First-principles data

r2SCAN+U gives CuCr2O7 (C2/c) a relative volume change on filling with lithium of 26.6 %, a mean lithium intercalation potential of 3.44 V, an average Li binding energy at interstitial sites of 3.44 eV atom⁻¹, a number of Li atoms inserted per formula unit of 1 and a ΔE vs. competing phases (Li-filled host) of 71 meV/atom.

r2SCAN+U predicts that CuNi4O8 (Cm) has a relative volume change on filling with lithium of 9.7 %, a mean lithium intercalation potential of 3.61 V, an average Li binding energy at interstitial sites of 3.61 eV atom⁻¹, a number of Li atoms inserted per formula unit of 2 and a ΔE vs. competing phases (Li-filled host) of 80 meV/atom.

r2SCAN+U predicts that LuFeF6 (Fm-3m) has a relative volume change on filling with lithium of -12.0 %, a mean lithium intercalation potential of 3.14 V, an average Li binding energy at interstitial sites of 3.14 eV atom⁻¹, a number of Li atoms inserted per formula unit of 1 and a ΔE vs. competing phases (Li-filled host) of 87 meV/atom.

r2SCAN+U predicts that CoGeF8 (P21/c) has a relative volume change on filling with lithium of 3.1 %, a mean lithium intercalation potential of 6.11 V, an average Li binding energy at interstitial sites of 6.11 eV atom⁻¹, a ΔE vs. competing phases (Li-filled host) of 97 meV/atom and an average Li intercalation voltage of 6.11 V.

r2SCAN+U gives MgCo2V2O8 (C2/m) a relative volume change on filling with lithium of 0.3 %, a mean lithium intercalation potential of 2.36 V, an average Li binding energy at interstitial sites of 2.36 eV atom⁻¹, a ΔE vs. competing phases (Li-filled host) of 41 meV/atom and an average Li intercalation voltage of 2.36 V.

r2SCAN+U gives Co2OF3 (Imma) a relative volume change on filling with lithium of 5.9 %, a mean lithium intercalation potential of 3.46 V, an average Li binding energy at interstitial sites of 3.46 eV atom⁻¹, a number of Li atoms inserted per formula unit of 0.5 and a ΔE vs. competing phases (Li-filled host) of 123 meV/atom.

r2SCAN+U predicts that FeGa2F9 (P-3m1) has a relative volume change on filling with lithium of -6.6 %, a mean lithium intercalation potential of 3.19 V, an average Li binding energy at interstitial sites of 3.19 eV atom⁻¹, a number of Li atoms inserted per formula unit of 1 and a ΔE vs. competing phases (Li-filled host) of 61 meV/atom.